Calculations on Ba2SnTe3 in C2/c, monoclinic (-0.75% isotropic strain within the (001) plane) with DFT-r2SCAN yield a strain energy per atom of 0.970 meV/atom and a direction-averaged in-plane stress σ_ip (positive for tension) of -0.458 GPa.

With DFT-PBEsol, we obtain for a sheet of ZnCl2 (+1.5% biaxial strain in its plane) a strain energy per atom of 1.716 meV/atom and an average in-plane stress (tensile positive) of 0.884 N/m.

Calculations on epsilon-Co3N (+1.6% isotropic strain within the (10-10) plane) with DFT-r2SCAN (remark: doubtful) yield a strain energy per atom of 5.474 meV/atom and a direction-averaged in-plane stress σ_ip (positive for tension) of 5.566 GPa.

Calculations on YIr2In in P63/mmc, hexagonal (uniaxial strain ∥ [1-100]: +1.5%) with PET-MAD-S 1.6 (machine-learned potential) yield a strain energy per atom of 1.533 meV/atom and an applied uniaxial stress (σ > 0 for tension) of 1.676 GPa.

Calculations on Ba3Sr5Ti8O24 in P4/mmm (-1.5% biaxial strain in the (110) plane) with DFT-PBEsol yield a strain energy per atom of 7.006 meV/atom and a direction-averaged in-plane stress σ_ip (positive for tension) of -6.048 GPa.

With PET-OMAD-S (machine-learned potential), we obtain for Sb2InSn in P4/mmm, tetragonal (-3% isotropic strain within the (001) plane) a strain energy per atom of 24.02 meV/atom and a direction-averaged in-plane stress σ_ip (positive for tension) of -4.972 GPa.

With rev-vdW-DF2, we obtain for PbBi2Te2Se2 in P2/m, monoclinic (uniaxially strained by +3% along [100], zero transverse strain) a strain energy per atom of 5.865 meV/atom and an applied uniaxial stress (σ > 0 for tension) of 1.927 GPa.

Calculations on TaMo8 in I4/mmm (+1.5% biaxial strain in the (100) plane, other dimensions held) with EAM (force field) yield a strain energy per atom of 12.74 meV/atom and a direction-averaged in-plane stress σ_ip (positive for tension) of 8.282 GPa.

With GFN1-xTB (tight binding), we obtain for Pt7Cu in Fm-3m, cubic (uniaxial strain ∥ [111]: -1%) a strain energy per atom of 0.072 meV/atom and an applied uniaxial stress (σ > 0 for tension) of -0.429 GPa.

With Stillinger-Weber (force field), we obtain for Cd5ZnS2Te4 in Cm, monoclinic (+3% isotropic strain within the (001) plane) a strain energy per atom of 15.71 meV/atom and a direction-averaged in-plane stress σ_ip (positive for tension) of 2.745 GPa.

Calculations on GeSi5 in P2/c (+3% biaxial strain in the (001) plane) with GFN1-xTB (tight binding) yield a strain energy per atom of 14.82 meV/atom and a direction-averaged in-plane stress σ_ip (positive for tension) of 3.387 GPa.

Calculations on Al4CO4 in Cmc21 (+2.25% shear strain between [010] and [100]) with PET-OMat-S+D3(BJ) (machine-learned potential) yield a strain energy per atom of 1.240 meV/atom and a tangential stress of 1.378 GPa.

Calculations on Ta4AuC2As in P-6m2, hexagonal (+1.6% isotropic strain within the (0001) plane) with DFT-r2SCAN yield a strain energy per atom of 8.249 meV/atom and a direction-averaged in-plane stress σ_ip (positive for tension) of 5.586 GPa.

With CHGNet 0.3.0 (machine-learned potential), we obtain for Nb5Ir7 in Pmm2, orthorhombic (uniaxial strain ∥ [010]: -1.2%) (remark: doubtful: it relaxed to a cell whose proportions differ from the given one's by over 8%) a strain energy per atom of 0.572 meV/atom and an applied uniaxial stress (σ > 0 for tension) of -0.926 GPa.

Calculations on In5GaP4Sb2 in Cm, monoclinic ((001) plane strained biaxially by +1.6%, remaining dimensions unchanged) with PET-OMat-S (machine-learned potential) yield a strain energy per atom of 5.155 meV/atom and a direction-averaged in-plane stress σ_ip (positive for tension) of 1.718 GPa.

Calculations on C28H16N2 in C2/c (+3.6% shear strain between [010] and [001]) with r2SCAN+D3(BJ)-ATM yield a strain energy per atom of 0.076 meV/atom and a tangential stress of 0.072 GPa.

Calculations on Rb2AgBiBr6 in Fm-3m, cubic (uniaxial strain ∥ [111]: +2%) with DFT-r2SCAN yield a strain energy per atom of 0.776 meV/atom and an applied uniaxial stress (σ > 0 for tension) of 0.365 GPa.

With DFT-r2SCAN, we obtain for ordered In0.25Al0.75N in Pm, monoclinic (+3% isotropic strain within the (001) plane) a strain energy per atom of 23.15 meV/atom and a direction-averaged in-plane stress σ_ip (positive for tension) of 10.40 GPa.

Calculations on V7Rh in I4/mmm, tetragonal (-3% isotropic strain within the (001) plane) with MACE-MPA-0 (machine-learned potential) yield a strain energy per atom of 23.95 meV/atom and a direction-averaged in-plane stress σ_ip (positive for tension) of -9.395 GPa.

With r2SCAN+D3(BJ), we obtain for Nb2GeSe2 in R-3m, rhombohedral (uniaxial strain ∥ [1-100]: -2.4%) a strain energy per atom of 3.763 meV/atom and an applied uniaxial stress (σ > 0 for tension) of -2.591 GPa.

Calculations on Co2ZrSi2 in I4/mmm, tetragonal (+3% isotropic strain within the (100) plane) with DFT-r2SCAN (remark: doubtful) yield a strain energy per atom of 25.98 meV/atom.

With PET-OMAD-S (machine-learned potential), we obtain for LaCuPb in P63mc, hexagonal (+1.5% isotropic strain within the (10-10) plane) a strain energy per atom of 3.121 meV/atom and a direction-averaged in-plane stress σ_ip (positive for tension) of 1.349 GPa.

With CHGNet 0.3.0 (machine-learned potential), we obtain for HfPdSb in P-62m, hexagonal ((0001) plane strained biaxially by +1%, remaining dimensions unchanged) a strain energy per atom of 2.934 meV/atom and a direction-averaged in-plane stress σ_ip (positive for tension) of 2.343 GPa.

With DFT-r2SCAN, we obtain for Cs2InF5 in P4/mmm, tetragonal ((001) plane strained biaxially by +1.5%, remaining dimensions unchanged) a strain energy per atom of 0.354 meV/atom and a direction-averaged in-plane stress σ_ip (positive for tension) of 0.535 GPa.

Calculations on Sc4Mn2Fe2Si3Ge in Pm, monoclinic (-1.5% isotropic strain within the (010) plane) with MACE-MPA-0 (machine-learned potential) (remark: doubtful: it relaxed to a cell whose proportions differ from the given one's by over 8%) yield a strain energy per atom of 2.446 meV/atom and a direction-averaged in-plane stress σ_ip (positive for tension) of -1.775 GPa.

With WC, we obtain for CsPtF6 in R-3m, rhombohedral (uniaxially strained by -3% along [1-100], zero transverse strain) a strain energy per atom of 2.488 meV/atom and an applied uniaxial stress (σ > 0 for tension) of -1.867 GPa.

With r2SCAN+D3(BJ), we obtain for In3GaTeSe2S in P2/m, monoclinic ([100], [010] shear strain component = +1.5%) a strain energy per atom of 0.499 meV/atom and a tangential stress of 0.372 GPa.

With DFT-PBEsol, we obtain for CsSbTe2 in R3m, rhombohedral ([0001], [11-20] shear strain component = +3.6%) a strain energy per atom of 2.666 meV/atom and a tangential stress of 0.612 GPa.

With Stillinger-Weber (force field), we obtain for Zn7S5SeTe in R3m, rhombohedral (uniaxial strain ∥ [0001]: +1%) a strain energy per atom of 0.623 meV/atom and an applied uniaxial stress (σ > 0 for tension) of 0.909 GPa.

Calculations on LiCrO2 in C2/m, monoclinic (-1.5% isotropic strain within the (001) plane) with MACE-MPA-0 (machine-learned potential) (remark: doubtful) yield a strain energy per atom of 4.892 meV/atom and a direction-averaged in-plane stress σ_ip (positive for tension) of -5.837 GPa.

With PET-OMAD-S (machine-learned potential), we obtain for ordered Zr0.75Ti0.25Se in Fdd2, orthorhombic (-1.6% isotropic strain within the (100) plane) a strain energy per atom of 6.873 meV/atom and a direction-averaged in-plane stress σ_ip (positive for tension) of -3.664 GPa.

Calculations on Ag5Pd3Al in Imm2 (+1.2% biaxial strain in the (010) plane) with CHGNet 0.3.0 (machine-learned potential) yield a strain energy per atom of 1.796 meV/atom and a direction-averaged in-plane stress σ_ip (positive for tension) of 1.417 GPa.